Compound & System & Method & Remark & Harmonic wavenumber (intensity-weighted mean) [cm-1] & Harmonic wavenumber with D in place of H [cm-1] \\
\hline
α-cristobalite SiO₂(101) slab bearing 4.9 single silanols (≡Si-OH) per square nanometer of surface & band of the Si-O stretch of OH bonded to Si (mixed with the bend of OH bonded to Si; motion of the slab's own bonds; 5 modes per cell) at the reacting site before the step O-H* + Hf(MeCp)2Me(OMe) → O-Hf(MeCp)Me(OMe)* + MeCpH, computational cell 1.6 nm² in area & r2SCAN+rVV10 & such values missed their lab check in r2SCAN+rVV10 & 915 & 873 \\